- GdPd2Si2 (Fmmm, #69): HISS DOS near EF (about ±0.4 eV) 0.350 states/eV per atom, spin polarization ratio near the Fermi energy -5.72 %, maximum site-projected spin moment 7.110 μB
- HfSc5Au8 (Cmmm, #65): HSE cell volume per atom 19.4 Å³ per atom
- Mg4Cd4Se5Te3 (Pm), In substituting for Mg (site 2 of 4), 1 in 8: TASK maximum site-projected spin moment 0.307 μB
- Co6Pd (P-3m1, #164): HSE (remark: doubtful) formation energy from the elements -0.18 eV/atom